DFT results

Task: estimate the r2SCAN meta-GGA result for ZrRuCoIn (space group F-43m, no. 216).
Answer: DOS within ~0.2 eV of EF 0.154 states/eV per atom, average Fermi velocity 3.111 10⁵ m/s, Voigt–Reuss–Hill shear modulus 92.62 GPa, aggregate Young's modulus Y (VRH) 237.2 GPa, Hill-averaged Poisson ratio 0.281 and polycrystalline longitudinal sound velocity 5.647 km/s

Task: estimate the GGA-PBEsol result for Sc2In2Al3N7 (space group Cm, no. 8) (ε_[010] = -1.6%, uniaxial).
Answer: theoretical band gap Eg 1.80 eV